crystal  symmetry  theory  remark  energy of mixing from Ir4Rh3 and Ir4Ag3 in the I4/mmm structure [meV/atom]
RhAg5Ir8  Amm2  LDA  doubtful: it includes the strain energy of another functional's geometry  64.97